C24H32N4O6 [P-1, triclinic] was studied in r2SCAN+rVV10 shifted to the HSE06 gap, where its n(589 nm) at 51° from the b axis equals 1.53, its refractive index at 589 nm at 41° to the c axis equals 1.79 and its refractive index for 589 nm light polarised at an angle of 27° to the a-axis equals 1.80.

Ca2Al3O5(OH)3 [Cmce, orthorhombic] was studied in r2SCAN, where its shortest O–H bond length equals 0.96 angstrom, its shortest Al–O bond length equals 1.74 angstrom and its shortest Ca–O bond length equals 2.29 angstrom.

C21H25NO6 [P1, triclinic] was studied in r2SCAN+rVV10, where its stiffness matrix element C45 equals 0.2 GPa, its stiffness matrix element C46 equals 0.1 GPa and its stiffness matrix element C56 equals 1.3 GPa.

Within r2SCAN+rVV10, C18H20N2Se2 [P-1, triclinic] is found to have a B/G ratio of 2.25, a longitudinal elastic wave velocity (vl) of 3.32 km/s, a S-wave velocity VS of 1.75 km/s, a mean acoustic wave velocity of 1.96 km/s, a Debye temperature (ΘD) of 275 K and a κL,min of 0.84 W/(m K).

CoIr2 [P-3m1] was studied in r2SCAN + SOC, where its magnetocrystalline anisotropy constant equals 7.00 MJ/m³ and its MCA energy equals 1.7 meV per magnetic atom.

Within r2SCAN, Sc4GeAs2S [P2/m, monoclinic] is found to have a ρλ product along the least favorable axis of 62.3 ×10⁻¹⁶ Ω m².

Within r2SCAN, Nb2Ni4Zn3 [P-3m1] is found to have a D(EF) of 0.72 per eV per atom.

C18H18O2 [P-1, triclinic] was studied in r2SCAN+rVV10, where its formation energy from the elements equals -0.1 eV per atom.

Sc2MgPd4Zn [R-3m] was studied in r2SCAN, where its stiffness matrix element C11 equals 174 GPa, its stiffness matrix element C12 equals 102 GPa, its stiffness matrix element C13 equals 89.6 GPa, its stiffness matrix element C33 equals 186 GPa, its stiffness matrix element C44 equals 21.6 GPa and its stiffness matrix element C14 equals -16.1 GPa.

CsGdZnTe3 [Cmcm, orthorhombic] was studied in r2SCAN+rVV10 shifted to the HSE06 gap, where its static index of refraction (electronic only) equals 2.54, its ε∞ equals 6.46, its index of refraction at 589 nm equals 2.85, its Δn(λ → ∞) equals 0.173, its Δn(589 nm) equals 0.323 and its direct-transition absorption onset at α = 1 × 10⁴ cm⁻¹ equals 2.31 eV.

La4AgSn8 [Pmm2, orthorhombic] was studied in r2SCAN, where its computed band-gap energy equals 0.0 eV.

Within r2SCAN+U, In2TiF6 [P-3m1, trigonal] is found to have a m*_DOS (electrons) of 29 m_e, an effective DOS Nc (T = 300 K) of 3.9e+21 cm⁻³, a gap to the next-higher conduction band of 0.00 eV, a hole effective mass mp* of 3.7 m_e, a hole density-of-states effective mass of 9.3 m_e and an effective density of states for holes at T = 300 K of 7.2e+20 cm⁻³.

GaHfS [P4/nmm, tetragonal] was studied in r2SCAN, where its formation energy from the elements equals -1.1 eV per atom.

Ti3Ni2Ga4 [C2/m, monoclinic] was studied in r2SCAN, where its average Ti Bader charge equals 1.26 e, its average Ni Bader charge equals -0.87 e and its average Ga Bader charge equals -0.51 e.

Within r2SCAN, RhIrGe2 [Pmn21] is found to have a number of electrons in occupied 4d states per Rh atom of 8.4, a centre of gravity of the occupied Rh 4d states with respect to the Fermi energy of -2.67 eV, a number of electrons in occupied 5d states per Ir atom of 8.1, a centre of gravity of the occupied Ir 5d states with respect to the Fermi energy of -2.96 eV, a number of electrons in occupied 4s states per Ge atom of 1.4 and a centre of gravity of the occupied Ge 4s states with respect to the Fermi energy of -9.18 eV.

Within r2SCAN, ZrNbO4F [P222_1, orthorhombic] is found to have a B/G ratio of 2.24, a longitudinal elastic wave velocity (vl) of 7.15 km/s, a S-wave velocity VS of 3.79 km/s, a mean acoustic wave velocity of 4.23 km/s, a Debye temperature (ΘD) of 531 K and a κL,min of 1.5 W/(m K).

Within r2SCAN+rVV10, Co2PdTe3 [P2_1/m, monoclinic] is found to have a magnetization of 0.008 T and a degree of spin polarisation at the Fermi energy of 14 %.

HoY2Ag3S6 [C2/m, monoclinic] was studied in r2SCAN+rVV10 (remark: 4f levels left out), where its energy above hull (E_hull) equals 29 meV atom⁻¹ and its mass density equals 5.66 g/cm³.

Y5Rh2Sn [I4/mcm, tetragonal] was studied in r2SCAN, where its mean imaginary dielectric constant ε₂ due to interband transitions at wavelengths of 800 to 2500 nm equals 33.

Within r2SCAN, Cu6IrO8Cl [Fm-3m, cubic] is found to have a SOC-corrected cohesive energy of 4.16 eV per atom.

CoPtO4 [P2_1/c, monoclinic] was studied in r2SCAN+U, where its shortest Co–O bond length equals 1.88 angstrom and its shortest Pt–O bond length equals 1.94 angstrom.

Na3MnCr2Se6 [C2/m, monoclinic] was studied in HSE06, where its computed band-gap energy equals 0.2 eV.

Within HSE06, NbOF3 [P-42_1m, tetragonal] is found to have a computed smallest direct band-gap energy Eg,dir of 5.61 eV and a computed band gap in the presence of spin-orbit coupling of 5.54 eV.

LaRuPtGa2 [P4/nmm, tetragonal] was studied in r2SCAN, where its free-carrier plasma energy without interband screening equals 3.64 eV, its minimum unscreened plasma energy over polarizations equals 2.93 eV, its lowest plasmon excitation energy equals 12.99 eV, its −ε1/ε2 at 633 nm equals 0.16, its αs (opaque sample) equals 41 % and its T_vis of a 10 nm film equals 25 %.

Within r2SCAN+rVV10, Au3Se5 [P1, triclinic] is found to have a number of electrons in occupied 5d states per Au atom of 9.4, a centre of gravity of the occupied Au 5d states with respect to the Fermi energy of -4.48 eV, a number of electrons in occupied 4p states per Se atom of 4.3 and a centre of gravity of the occupied Se 4p states with respect to the Fermi energy of -3.50 eV.

LaPt2Al5 [Immm, orthorhombic] was studied in r2SCAN, where its incompressibility equals 108 GPa.

Within r2SCAN, CaLa4Al2 [R-3m, rhombohedral] is found to have a number of electrons in occupied 5d states per La atom of 2.4, a centre of gravity of the occupied La 5d states with respect to the Fermi energy of -1.21 eV, a number of electrons in occupied 4f states per La atom of 0.1, a centre of gravity of the occupied La 4f states with respect to the Fermi energy of -0.85 eV, a number of electrons in occupied 3p states per Al atom of 2.3 and a centre of gravity of the occupied Al 3p states with respect to the Fermi energy of -1.30 eV.

RbPaNpO6 [Imma, orthorhombic] was studied in r2SCAN, where its average Rb Bader charge equals 0.94 e, its average Pa Bader charge equals 3.00 e, its average Np Bader charge equals 2.85 e and its average O Bader charge equals -1.13 e.

SnF2 [Cc, monoclinic] was studied in r2SCAN+rVV10, where its formation energy from the elements equals -2.4 eV per atom. Experimentally, SnF2 (monoclinic, C2/c) has a formation enthalpy of -649 kJ/mol, or -2.24 eV/atom.

Within r2SCAN, YZnGa [Imm2, orthorhombic] is found to have a reflectance trough wavelength of 500 nm and a reflectance at the dip minimum of 39 %.

Within r2SCAN, LiTaIrGa [F-43m] is found to have an energy offset between the first and second valence bands of 2.04 eV.

Within r2SCAN, Pt3Cu4 [R-3, rhombohedral] is found to have an interband part of Im ε(ω) at a photon energy of 0.5 eV of 61, an interband part of Im ε(ω) at a photon energy of 0.75 eV of 32, an interband part of Im ε(ω) at a photon energy of 1 eV of 31, an interband part of Im ε(ω) at a photon energy of 1.25 eV of 35, an interband part of Im ε(ω) at a photon energy of 1.5 eV of 32 and an interband part of Im ε(ω) at a photon energy of 2 eV of 20.